Computed values

Crystal	Symmetry	Method	Volume [A^3/atom]
BaRhAs	No. 198	r2SCAN+rVV10	24.6